SrCdBi2 (I4/mmm): theory against experiment

Density. Calculations give 8.02 g/cm³ with DFT-PBE, 8.07 g/cm³ with DFT-r2SCAN and 8.29 g/cm³ with r2SCAN+rVV10. Measurements give 8.35 g/cm³ (SrZnBi2 type, single crystal, X-ray density, X-ray diffraction).